Calculated properties

Task: estimate the TASK on r2SCAN geometries result for β-Ga2O3 (C2/m) with Cl on 2.78% of the O sites (1.6×10²¹ cm⁻³) (periodic array of neutral dopants, site beside 3 Ga (1 of them tetrahedral), at the undoped r2SCAN lattice, site symmetry m, no spin-orbit coupling) (remark: not checked against measurements).
Answer: doped-to-undoped band velocity ratio at the Fermi surface, corrected for supercell band folding 0.99, Fermi-surface spectral weight of the unfolded band 95 %, Cl character of the band at the Fermi surface 1.4 % and site-projected band weight at the Fermi surface (replaced atom, before doping) 1.4 %

Q: What does HSE06 on r2SCAN geometries give for an O atom (bonded to 3 In and 1 Zn at 2.08 to 2.27 Å) in amorphous mixed oxide of indium, gallium and zinc in the atomic proportions 5:1:6 (pristine, quenched model 3) (remark: such values missed their lab check; a learned potential made the glass)?
A: The nuclear quadrupole coupling constant C_Q of ¹⁷O is 2.19 MHz.

Task: estimate the RPBE//rev-vdW-DF2 result for C2H2 adsorbed on the Ru(0001) surface (remark: the same calculation in rev-vdW-DF2 missed its lab check on binding energies).
Answer: harmonic ΔG_ads at 200 °C, 10 Pa -1.21 eV, harmonic ΔG_ads at 300 °C, 10 Pa -0.95 eV and harmonic ΔG_ads at 400 °C, 10 Pa -0.70 eV

Q: What does RPBE//r2SCAN+rVV10 give for the reaction 1/2 F2(g) → F(surface) on bare InP(110) following fluorine adsorption, 12.2 × 10¹⁴ cm⁻² F added (1.47 nm^2 surface supercell) (remark: r2SCAN+rVV10 missed its lab check on metals; a rebuilt layer, which a real surface needn't reach)?
A: The coverage-averaged reaction energy, 0 → this coverage is -3.01 eV and the mean ΔE_rxn from 10.9 nm⁻² up to this coverage is -3.07 eV.

Q: What does BEEF-vdW on rev-vdW-DF2 geometries give for an ordered monolayer of the carboxylic acid C5H10O2 (R-COOH → RCOO* + H*, R = butyl, H* on a surface anion) on bare Cu2O(111) (3.23 molecules per nm², 1 per cell) (remark: not checked against measurements; a non-stoichiometric surface may be more stable; includes a rearrangement of the surface)?
A: The average reaction energy per adsorbate (uncoated surface and gas as reference, negative = favourable) is -1.55 eV.

Q: What does hybrid DFT (HSE06) give for wurtzite-type Al0.67Sc0.33N doped with calcium on 8.33% of the cation sites and oxygen on 8.33% of the anion sites (fully relaxed, single Al28Sc16Ca4N44O4 SQS) (remark: the same calculation in r2SCAN+rVV10 missed its lab check)?
A: The electromechanical coupling coefficient k_t² is 20.4 %.

Task: estimate the DFT (r2SCAN) result for an O atom (bonded to 2 In and 1 Ga; 3.92 Å from the defect) at interstitial H (charge -1; as a hydroxyl; nearest metals In at 2.6 Å, In at 2.7 Å, In at 3.0 Å, In at 3.0 Å and In at 3.1 Å) in amorphous mixed oxide of indium, gallium and zinc in the atomic proportions 3:1:2 (remark: such values missed their lab check; a learned potential made the glass; the structure isn't a minimum in HSE06; it may ionize in a larger cell; metals trap two of the electrons, and in HSE06 such forms are almost never as stable as charge +1; includes a lasting rearrangement of the glass).
Answer: nuclear quadrupole coupling constant C_Q of ¹⁷O 5.78 MHz and EFG asymmetry parameter η 0.46

Task: estimate the harmonic transition-state theory on r2SCAN+rVV10//rev-vdW-DF2 result for the reaction of Al(CH3CH(CH2)CH3)2* with TiF4* to form Al(CH3CH(CH2)CH3)2F* and TiF3* on Al-terminated Al3Ti(110) (remark: the same calculation in rev-vdW-DF2 missed its lab check on barriers; the barrier may be too low, as DFT didn't follow the whole path).
Answer: log10 k_fwd (s⁻¹ per site, unit coverages) at 200 °C 0.5, log10 k_fwd (s⁻¹ per site, unit coverages) at 300 °C 2.7 and log10 k_fwd (s⁻¹ per site, unit coverages) at 400 °C 4.3

Q: What does RPBE//rev-vdW-DF2 give for the reaction 5 RhF6(g) + 13 SiH3CH3(g) → Rh5Si3(s) + 10 SiF3CH3(g) + 39/2 H2(g) + 3 CH3(g) (remark: this method missed its lab check, putting depositions too far uphill)?
A: The ZPE-uncorrected reaction energy (electronic energies only) is -73.47 eV, the reaction free energy at 200 °C with each gas at 1 bar is -82.01 eV, the reaction free energy at 300 °C with each gas at 1 bar is -83.61 eV and the reaction free energy at 400 °C with each gas at 1 bar is -85.25 eV.

Q: What does DFT (LDA) give for P42/nmc-phase HfO2 whose cation sites are 3.12% Be and whose O sites are 1.56% vacant, the vacancies compensating the dopant (lattice-matched to the polar phase's (001) plane under -2% biaxial strain, own minimum-energy orientation, cation disorder from a single Hf31BeO63 SQS) (remark: not checked against measurements; the tetragonal cell is distorted, and is tetragonal only on average)?
A: The pseudocubic short-axis length is 4.892 angstrom, the intermediate axis length of the pseudocubic unit cell is 5.057 angstrom and the pseudocubic long-axis length is 5.078 angstrom.

Q: What does r2SCAN on HSE06 geometries give for a vacancy of N in BN (space group F-43m) (charge 0, spin 1/2, about D2d symmetry, nucleus: B with 3 N at 1.53 to 1.60 Å, with the most spin, mean of 4 alike) (remark: in a test radical the isotropic part was over 25% off the all-electron value)?
A: The ¹¹B Fermi contact term A_iso is 137 MHz and the ¹¹B anisotropic hyperfine constant b (A∥ = a + 2b) is 14.3 MHz.

Task: estimate the DFT (r2SCAN) result for (111) cleavage through a layer of substitutional Sc on Al sites in aluminium (space group Fm-3m) (Sc areal density 3.63 nm⁻², i.e. 1 per 4 in-plane primitive cells, uncharged cell, interlayer spacing 2.30 Å at the cut) (remark: not checked against measurements).
Answer: change in rigid work of separation per Sc atom relative to the pure crystal 0.07 eV, peak tensile stress in unrelaxed cleavage 13.5 GPa and relative change in cohesive strength (peak traction) vs. the pure crystal -0.8 %

Task: estimate the RPBE on rescaled r2SCAN geometries result for AlSc (space group Pm-3m).
Answer: E_f -0.43 eV per atom

Task: estimate the HSE06 on r2SCAN geometries result for an In atom (bonded to 5 O; 2.78 Å from the defect) at interstitial H (charge -1; as a hydroxyl; nearest metals Ga at 2.3 Å, In at 2.8 Å, In at 2.9 Å, In at 3.2 Å and In at 3.3 Å) in amorphous InGaZnO4 (remark: such values missed their lab check, which had only other elements; a learned potential made the glass; it may ionize in a larger cell; metals trap two of the electrons, and in HSE06 such forms are almost never as stable as charge +1; the sign means little, as η is near 1).
Answer: ¹¹⁵In NMR quadrupolar coupling parameter C_Q 297 MHz

Task: estimate the HSE06-D3(BJ)//r2SCAN+rVV10 result for the reaction NH2* → NH* + H* (decomposition of an adsorbed fragment; the group's H moves to a surface Si atom that is two bonds from its site) at two neighbouring atoms of a step's edge (Si-NH2 and bare Si) on otherwise H-passivated 4H-SiC(000-1) surface with bilayer-high steps (periodic surface cell, 2.62 nm²) (remark: not checked against measurements).
Answer: ΔE_rxn 0.98 eV

Task: estimate the r2SCAN+rVV10 with PBEsol's Born charges and ε∞ result for perovskite SrTiO3 with 1 Mg for Ti and 2 Nb for Ti in 8 formula units (lowest arrangement found, stress-free, space group P1, pseudocubic axes a ≤ b ≤ c, single domain at 0 K and fixed strain) (remark: this method missed its lab check; a very soft mode makes the permittivity uncertain along one axis; functionals disagree over twofold along one direction; the cell is polar, so this may be a frozen ferroelectric's response; its symmetry isn't settled; omits the quantum motion that keeps real SrTiO3 non-polar).
Answer: lowest principal static dielectric constant 83.2, second-largest eigenvalue of the total (electronic + ionic) dielectric tensor 477 and largest principal static dielectric constant 1840

Task: estimate the ωB97X-D3(BJ) result for gas-phase silyl group transfer between SiBr4 and Si2H6 producing SiH3SiBr3 and SiH3Br.
Answer: Δ_rS(298 K, 1 bar) 18.0 J/(mol K) and zero-point energy difference (products minus reactants) 2.5 kJ/mol

Q: What does optB88-vdW//rev-vdW-DF2 give for the (211) facet of tungsten silicide (space group I4/mmm) (outer planes as cut: W/Si/Si/W at depths of 0.0/0.5/0.9/1.4 Å, axes: 3.2 × 3.2 × 7.9 Å) (remark: not checked against measurements)?
A: The surface energy (at mid-range chemical potentials) is 3.07 J/m2.

Task: estimate the RPBE//rev-vdW-DF2 result for the Cl dissociation step SiCl2OC(CH3)(CHC(CH3)(O))(ad) → SiClOC(CH3)(CHC(CH3)(O))(ad) + Cl(ad) on the Si-terminated IrSi(011) slab (bulk cell with b < a < c) (remark: not checked against measurements).
Answer: energy of reaction with all species adsorbed separately -1.02 eV

Task: estimate the r2SCAN + T-matrix and Boltzmann transport result for the Si interstitial in aluminium nitride (defect charge +2, concentration 1e20 cm⁻³, carrier-phonon scattering not included) (remark: this method missed its lab check on dopants that give free carriers; the defect's scattering is probably a little low; rough, as a distortion around the defect is nearly unstable).
Answer: mean phonon-defect scattering rate τ⁻¹ at a frequency of 2 THz 200 ns⁻¹, mean phonon-defect scattering rate τ⁻¹ at a frequency of 3 THz 14 ns⁻¹, mean phonon-defect scattering rate τ⁻¹ at a frequency of 4 THz 31 ns⁻¹, mean phonon-defect scattering rate τ⁻¹ at a frequency of 6 THz 140 ns⁻¹, mean phonon-defect scattering rate τ⁻¹ at a frequency of 8 THz 190 ns⁻¹ and mean phonon-defect scattering rate τ⁻¹ at a frequency of 12 THz 230 ns⁻¹

Q: What does r2SCAN + Boltzmann transport with a constant mean free path give for B2 RuZr (space group Pm-3m) (r²SCAN geometry) (remark: this method missed its lab check)?
A: The low-field ordinary Hall constant at 295 K (positive if hole-like) is 2.66 ×10⁻¹⁰ m³/C.

Q: What does HSE06 ΔSCF on r2SCAN+rVV10 geometries give for a C atom (in C9H24HfN3; bonded to 3 H and N; one of 3 alike) of the adsorbed product of the step Si-H* + Hf(NEtMe)4 → Si-Hf(NEtMe)3* + HNEtMe on (2×1)-reconstructed Si0.5Ge0.5(100) with each dimer atom capped by a single H (coverage 0.82 × 10¹⁴ cm⁻²) (remark: not checked against measurements; one random arrangement of the alloy; the product may have lower forms)?
A: The C 1s core-level shift relative to C bonded to 3 H and one N in gas-phase Hf(NEtMe)4 is -0.46 eV.

Q: What does ωB97M-V//ωB97X-D3(BJ) give for gaseous RhH(OAc)2 (name: bis(acetato)hydridorhodium) (remark: not checked against measurements)?
A: The vertical ionization potential is 9.28 eV, the IP_ad is 8.98 eV, the vertical electron affinity (VEA) is 0.02 eV, the adiabatic electron affinity E_ea is 1.64 eV and the vertical photodetachment energy of the anion is 3.53 eV.

Q: What does RPBE give for the asymmetric 50.1° grain boundary (2 -3 0)/(-2 8 -7) (Σ39) in fluorite NiSi2 (remark: not checked against measurements; a lower structure may exist; may depend on the cell's size)?
A: The grain-boundary energy γ_GB is 0.91 J/m2.

Q: What does transition-state theory on r2SCAN+rVV10 give for bis(ethylcyclopentadienyl)ruthenium adsorbed on a full inhibitor layer of (dimethylamino)trimethylsilane (bound by SiMe3(NMe2) + H* → SiC3H9* + C2H7N; 2.5 per nm²) on amorphous HfO2 surface bearing 6.7 OH groups per nm² (1.19 nm² surface unit cell, gas-phase pressure of 10 Pa) (remark: not checked against measurements; one patch of a glass that a learned potential made; with estimated vibrations)?
A: The lg θ_eq for molecular adsorption at 250 °C, with no reactions considered is -6.6.

Task: estimate the DFT (PBEsol) result for a supported Mn_4 cluster on a single layer of MoS2 (most favorable adsorption geometry found, cluster unreacted with the surface) (remark: the same calculation in r2SCAN+rVV10 missed its lab check; rests on an intact structure that is metastable against reacting with the surface; its magnetic state differs between methods).
Answer: island binding energy per atom with respect to well-separated adatoms (> 0 if bound) 1.09 eV, dissociation energy for loss of one atom as an isolated adatom 1.22 eV, cluster binding energy per atom with respect to atoms in vacuum (> 0 if bound) 2.47 eV and dissociation energy into adsorbed 2-atom and 2-atom clusters 1.68 eV

Q: What does CCSD(T)//PBE0-D3(BJ) give for the gas-phase reaction VOCl3 → VOCl2 + Cl?
A: The bond dissociation energy at 298 K (as an enthalpy) is 318.8 kJ/mol.

Q: What does rev-vdW-DF2 give for the reaction H2* → 2 H* on Al/Ni-terminated NiAl(110) precovered with 7.5 Al(CH3) per nm² (cell cross-section 0.94 nm^2) (remark: the layer rearranges into a higher form than its reference, and a lower one may exist; a lower path, on which other bonds change too, may exist; DFT didn't follow the whole path)?
A: The hydrogen–hydrogen distance in the transition structure (bond being broken) is 1.27 angstrom, the absolute value of the transition-state imaginary frequency, frozen slab is 902 cm^-1, the q_ads(TS), net Bader charge is -0.29 e and the ZPE correction to E_a,fwd is -0.01 eV.

Task: estimate the harmonic transition-state theory on rev-vdW-DF2 result for bond scission in CH3NH* yielding CH3N* + H* on hexagonal MoSi2(10-11) terminated by Si atoms (remark: this method missed its lab check on barriers).
Answer: log10 of the forward rate coefficient in s⁻¹ at 200 °C 2.8, log10 of the forward rate coefficient in s⁻¹ at 300 °C 4.7, log10 of the forward rate coefficient in s⁻¹ at 400 °C 6.0 and log10(k_rev/s⁻¹) at 300 °C, per site at unit coverages 4.1

Q: What does DFT (PBEsol) give for Cu at the (221)[1-10] Σ9 STGB of fcc Rh (with 1.15 solute atoms per square nanometre) (remark: the same calculation in r2SCAN missed its lab check)?
A: The min. E_seg, E(most stable segregation site) − E(most stable site in bulk Rh) is -0.13 eV.

Q: What does DFT (r2SCAN) give for P on an interfacial Si site (coincidence interface, Si-terminated CoSi2(111) / β-Si3N4(0001)) (on the most loosely packed Si site, 0.49 nm²/solute, 4:1 matched surface cells, rotated 0°, Si3N4 strained by -1.2%/-1.2%) (remark: not checked against measurements; an idealized interface, with no sites tried inside the Si3N4)?
A: The segregation energy from substitutional solution in the CoSi2 bulk (negative when the solute is bound) is 0.03 eV.

Q: What does r2SCAN-D4//ωB97X-D3(BJ) give for the gas-phase dissociative electron attachment e⁻ + i-C3F7OCH3 → CH3OC(CF3)2⁻ + F (parent molecule: heptafluoroisopropyl methyl ether) (remark: not checked against measurements)?
A: The 0 K thermochemical threshold energy is 2.55 eV.